First-principles data

r²SCAN gives Y2SiCrO8 (I-4) (at 6 GPa) a ΔV/V of -3.346 %.